First-principles data

NiCu₂ (P6̄2m) by v2-sregTM => mean density of states in a window of roughly ±0.2 eV centred on EF 0.616 states/eV per atom
InNiSn (P4/nmm) by MS-B86bl => mean density of states in a window of roughly ±0.2 eV centred on EF 0.360 states/eV per atom
Au₃Rh (Pm3̄m) by r²SCAN (remark: doubtful) => mean density of states in a window of roughly ±0.2 eV centred on EF 0.856 states/eV per atom
Y₂PdTe (R3m) by r2SCAN+SOC => mean density of states in a window of roughly ±0.2 eV centred on EF 0.362 states/eV per atom, mean magnitude of the group velocity on the Fermi surface 3.423 10⁵ m/s